DFT results

* Ti2Se3 (R-3c, no. 167): hybrid DFT (HSE06) calculated least direct gap 0.42 eV
* CmBr4 (P-1, no. 2): r²SCAN+rVV10 electron mass (at 18° from [1−10]) 5.7 m_e, electron mass (at 19° from b) 44 m_e